- the aqueous cleavage of the Si-Ge bond of Si(GeH3)2F-GeH3 (a cluster model of SiGe) by F⁻, 3 further explicit waters, etchant at 1 mol/L, associative path: LC-ωPBE-D3(BJ)/SMD//B3LYP-D4 (remark: this method missed its lab check; the change with temperature is unreliable; ωB97M-V's barriers for Ge and SiGe are far above those from measured etch rates) log10 of the Eyring rate per bond in s⁻¹ (80 °C, 1 mol/L of etchant) 0.3
- aqueous cleavage of the Si-Si bond of SiH2(OH)-SiH2BH3⁻ (a cluster model of boron-doped silicon) by HF2⁻, microsolvated by 3 extra waters, 1 mol/L etchant, associative route: r²SCAN-D4/SMD//B3LYP-D4 (remark: this method missed its lab check; the change with temperature is unreliable; continuum solvation is poor at so high a charge) log10 of the Eyring rate per bond in s⁻¹ (80 °C, 1 mol/L of etchant) -5.8
- Ge-Ge bond-breaking step in germanium etching by aqueous F⁻ (cluster model Ge(GeH3)3-GeH3), 3 additional explicit water molecules, 1 M etchant, direct pathway without adduct formation: PBE0-D3(BJ)/SMD//B3LYP-D4 (remark: this method missed its lab check; the change with temperature is unreliable; ωB97M-V's barriers for Ge and SiGe are far above those from measured etch rates) log10 of the Eyring rate per bond in s⁻¹ (80 °C, 1 mol/L of etchant) -15.0
- HF2⁻-induced Si–Si cleavage of Si(OH)3-SiH3 in water (cluster model for Si), microsolvated by 3 extra waters, 1 mol/L etchant, associative route: PBE0-D3(BJ)/SMD//B3LYP-D4 (remark: this method missed its lab check; the change with temperature is unreliable) log10 of the Eyring rate per bond in s⁻¹ (80 °C, 1 mol/L of etchant) 3.6
- the aqueous cleavage of the Si-N bond of Si(OH)2-NH in the ring Si(OH)2NH(SiH2NH) (a cluster model of silicon nitride) by H3PO4, 3 further explicit waters, etchant at 1 mol/L, associative path: LC-ωPBE-D3(BJ)/SMD//B3LYP-D4 (remark: this method missed its lab check; the change with temperature is unreliable; rough, as its top isn't a saddle; ωB97M-V's Si-N barriers are far below those from measured etch rates) log10 of the Eyring rate per bond in s⁻¹ (80 °C, 1 mol/L of etchant) 9.9, log10 of the Eyring rate per bond in s⁻¹ (160 °C, 1 mol/L of etchant) 8.5
- H3O⁺-assisted B–O bond scission by aqueous H3PO4 in the B(OH)2–OSi(OH)3 cluster model of borosilicate glass, associative mechanism, 3 additional explicit waters, preformed etchant complex at 1 mol/L: ωB97M-V/C-PCM//B3LYP-D4 (remark: this method missed its lab check; the change with temperature is unreliable) log10 of the Eyring rate per bond in s⁻¹ (80 °C, 1 mol/L of preassociated etchant) 2.0, log10 of the Eyring rate per bond in s⁻¹ (160 °C, 1 mol/L of preassociated etchant) 2.0
- the aqueous cleavage of the Ge-Si bond of GeH3-SiH3 (a cluster model of SiGe) by water, 3 further explicit waters, in pure water, direct path with no adduct: LC-ωPBE-D3(BJ)/SMD//B3LYP-D4 (remark: this method missed its lab check; the change with temperature is unreliable; ωB97M-V's barriers for Ge and SiGe are far above those from measured etch rates) log10 of the Eyring rate per bond in s⁻¹ (80 °C, in pure water) -18.9, log10 of the Eyring rate per bond in s⁻¹ (160 °C, in pure water) -14.2
- the aqueous cleavage of the Ga-Sb bond of GaCl2(H2O)-SbH2 (a cluster model of GaSb) by water, 3 further explicit waters, in pure water, hydrolysis: LC-ωPBE-D3(BJ)/SMD//B3LYP-D4 (remark: this method missed its lab check; the change with temperature is unreliable; the metal has fewer neighbors than in many solids, so may react far more easily than its film; the metal may hold too few waters; ωB97M-V's barriers on metals are below measured ones) log10 of the Eyring rate per bond in s⁻¹ (80 °C, in pure water) 0.8, log10 of the Eyring rate per bond in s⁻¹ (160 °C, in pure water) 1.4
- the aqueous cleavage of the Si-N bond of Si(NH2)3-NHCH3 (a cluster model of SiCN) by HF with H3O⁺, 3 further explicit waters, etchant at 1 mol/L, its parts already together, associative path: LC-ωPBE-D3(BJ)/SMD//B3LYP-D4 (remark: this method missed its lab check; the change with temperature is unreliable; probably overstates the barrier, as another protonated group would leave first; ωB97M-V's Si-N barriers are far below those from measured etch rates) log10 of the Eyring rate per bond in s⁻¹ (80 °C, 1 mol/L of preassociated etchant) 6.4
- the aqueous cleavage of the Hf-O bond of Hf(OH)3-OY(OH)2(H2O) (a cluster model of doped or mixed HfO2) by HF, 3 further explicit waters, etchant at 1 mol/L, a path on which the metal first binds the new group: PBE0-D3(BJ)/SMD//B3LYP-D4 (remark: this method missed its lab check; the change with temperature is unreliable; the metal has fewer neighbors than in many solids, so may react far more easily than its film; the metal may hold too few waters; ωB97M-V's barriers on metals are below measured ones; forms with a further bridge, which can be much lower, were left out) log10 of the Eyring rate per bond in s⁻¹ (80 °C, 1 mol/L of etchant) 4.7
- splitting of the silicon–hydrogen bond of SiH(SiH3)2–H (a cluster mimicking silicon) by the F⁻ anion in water, 1 further explicit water, etchant at 1 mol/L, associative path: ωB97M-V/C-PCM//B3LYP-D4 (remark: this method missed its lab check; the change with temperature is unreliable; with so few waters the separated reactants lie too high, so the etchant seems too reactive) log10 of the Eyring rate per bond in s⁻¹ (80 °C, 1 mol/L of etchant) -1.2
- Si-Si bond cleavage in SiH2(OH)-SiH2SiH3 (a cluster model of silicon) by F⁻ in aqueous solution, microsolvated by 3 extra waters, 1 mol/L etchant, associative route: ωB97M-V/C-PCM//B3LYP-D4 (remark: this method missed its lab check; the change with temperature is unreliable) log10 of the Eyring rate per bond in s⁻¹ (80 °C, 1 mol/L of etchant) 5.1
- wet-etch step in which aqueous HF2⁻ breaks the Ge-Si bond of the SiGe cluster model GeH3-SiH3, 3 additional explicit water molecules, 1 M etchant, direct pathway without adduct formation: LC-ωPBE-D3(BJ)/SMD//B3LYP-D4 (remark: this method missed its lab check; the change with temperature is unreliable; ωB97M-V's barriers for Ge and SiGe are far above those from measured etch rates) log10 of the Eyring rate per bond in s⁻¹ (80 °C, 1 mol/L of etchant) -14.3
- the aqueous cleavage of the Si-O bond of Si(OH)3-OH by HF2⁻, no further explicit waters, etchant at 1 mol/L, associative path: ωB97M-V/C-PCM//B3LYP-D4 (remark: this method missed its lab check; the change with temperature is unreliable; with so few waters the separated reactants lie too high, so the etchant seems too reactive) log10 of the Eyring rate per bond in s⁻¹ (80 °C, 1 mol/L of etchant) 7.0
- the aqueous cleavage of the Si-O bond of Si(SiH3)3-OH (a cluster model of silicon) by H3PO4, 3 further explicit waters, etchant at 1 mol/L, direct path with no adduct: PBE0-D3(BJ)/SMD//B3LYP-D4 (remark: this method missed its lab check; the change with temperature is unreliable) log10 of the Eyring rate per bond in s⁻¹ (80 °C, 1 mol/L of etchant) 2.4, log10 of the Eyring rate per bond in s⁻¹ (160 °C, 1 mol/L of etchant) 2.6
- the aqueous oxidation of the Si-Ge bond of SiH2(OH)-GeH3 (a cluster model of SiGe) by peracetic acid, 3 further explicit waters, etchant at 1 mol/L, multistep oxidation: r²SCAN-D4/SMD//B3LYP-D4 (remark: this method missed its lab check; the change with temperature is unreliable; ωB97M-V's barriers for Ge and SiGe are far above those from measured etch rates) log10 of the Eyring rate per bond in s⁻¹ (80 °C, 1 mol/L of etchant) 2.8